DFT results

* clean α-Al2O3(0001), C atom (bonded to 3 H and Si; one of 6 alike) of intact adsorbed SiMe3(NHSiMe3), coverage = 0.73/nm2: PBEsol ΔSCF on r2SCAN+rVV10 geometries (remark: its lab check passed, but had no case like this) E_B(C 1s) (adsorbate-free surface E_vac = 0, calibrated to one experimental line) 289.29 eV
* amorphous SiO2 with 4.1 Si-CH3 per nm², surface C atom (bonded to 2 H and Si, and to C of the adsorbate; 1.5 Å below the adsorbate-free surface's top heavy atom) beside reacted CF2 (turned into CHF2 (with H from the slab, on C)), coverage 0.69 per nm²: HSE06 ΔSCF on r2SCAN+rVV10 geometries (remark: its lab check passed, but had no case like this; one small patch, and a learned potential made the glass; other products may be lower) E_B(C 1s) (adsorbate-free surface E_vac = 0, calibrated to one experimental line) 289.48 eV
* pristine Ru(0001), C atom (bonded to 2 H and 2 C, and to Ru of the surface) of intact adsorbed 3-hexyne, coverage = 0.99/nm2: PBEsol ΔSCF on r2SCAN+rVV10 geometries (remark: its lab check passed, but had no case like this) C 1s XPS peak position on a Fermi-referenced binding-energy scale calibrated with one measured line 284.83 eV
* bare monoclinic-phase HfO2 (001) substrate, C atom (bonded to 3 H and O) of intact adsorbed MeOH, coverage = 0.95/nm2: r2SCAN ΔSCF on r2SCAN+rVV10 geometries (remark: its lab check passed, but had no case like this; the surface is metastable, as it has a lower form; at best metastable, as a reacted form is lower) E_B(C 1s) (adsorbate-free surface E_vac = 0, calibrated to one experimental line) 292.52 eV
* pristine Mo(110), C atom (bonded to 2 F and C, and to 2 Mo of the surface) of intact adsorbed hexafluorobutadiene, coverage = 0.89/nm2: r2SCAN ΔSCF on r2SCAN+rVV10 geometries (remark: its lab check passed, but had no case like this; at best metastable, as a reacted form is lower) C 1s XPS peak position on a Fermi-referenced binding-energy scale calibrated with one measured line 287.83 eV
* clean RuAl(110), C atom (in C5CrO5; bonded to O and Cr, and to 2 Ru of the surface) of reacted Cr(CO)6 (split into C5CrO5 (on Al and Ru) and CO (on Al and Ru)), coverage = 1.00/nm2: PBEsol ΔSCF on r2SCAN+rVV10 geometries (remark: its lab check passed, but had no case like this; other products may be lower) C 1s XPS peak position on a Fermi-referenced binding-energy scale calibrated with one measured line 285.42 eV
* gaseous bis(acetylacetonato)palladium (Pd(acac)2), C atom (bonded to O and 2 C; one of 4 alike), isolated gas-phase molecule: PBEsol ΔSCF on r2SCAN+rVV10 geometries (remark: its lab check passed, but lacked some of these elements) C 1s XPS binding energy on the vacuum scale with single-line experimental calibration 292.01 eV, carbon 1s core-electron binding energy shift (ΔCEBE) from C bonded to 4 H in gaseous CH4 1.17 eV
* dimerized Si(100) (2×1) fully covered by OH/H pairs, one per dimer, with the OH groups in line along one side of the row, C atom (in C11H24N3Zr; bonded to H, 2 C and Zr; one of 5 alike) of reacted ZrCp(NMe2)3 (turned into C11H24N3Zr (with H from the slab, on O)), coverage = 0.85/nm2: r2SCAN ΔSCF on r2SCAN+rVV10 geometries (remark: its lab check passed, but had no case like this; other products may be lower) E_B(C 1s) (adsorbate-free surface E_vac = 0, calibrated to one experimental line) 289.48 eV
* clean NiSi(010) (Pnma setting, b the shortest axis), C atom (in C2F3O; bonded to 3 F and C) of reacted CF3COOH (split into OH (on Si) and C2F3O (on Ni and Si)), coverage = 0.89/nm2: PBEsol ΔSCF on r2SCAN+rVV10 geometries (remark: its lab check passed, but had no case like this; the thin slab distorts; the surface is metastable, as it has a lower form; other products may be lower) C 1s XPS peak position on a Fermi-referenced binding-energy scale calibrated with one measured line 290.77 eV
* bare AlN(10-10), C atom (in C4H12NSi; bonded to 3 H and Si; one of 2 alike) of reacted SiMe3(NMe2) (split into C4H12NSi (on Al and N) and CH3 (on Al)), coverage 1.08 per nm²: r2SCAN ΔSCF on r2SCAN+rVV10 geometries (remark: its lab check passed, but had no case like this; other products may be lower) E_B(C 1s) (adsorbate-free surface E_vac = 0, calibrated to one experimental line) 289.17 eV
* adsorbate-free (111) surface of CoSi2 with Si/Co/Si as its top three atomic layers, C atom (bonded to H and 2 C, and to Co of the surface) of intact adsorbed hexafluoroacetylacetone (enol), coverage = 0.91/nm2: PBEsol ΔSCF on r2SCAN+rVV10 geometries (remark: its lab check passed, but had no case like this) C 1s XPS peak position on a Fermi-referenced binding-energy scale calibrated with one measured line 284.44 eV
* clean a-InGaZnO4 slab, C atom (in C2H5; bonded to 3 H and C) of reacted InEt3 (split into C4H10In (on O) and C2H5 (on In)), coverage = 0.86/nm2: PBEsol ΔSCF on r2SCAN+rVV10 geometries (remark: its lab check passed, but had no case like this; one small patch, and a learned potential made the glass; other products may be lower) E_B(C 1s) (adsorbate-free surface E_vac = 0, calibrated to one experimental line) 290.73 eV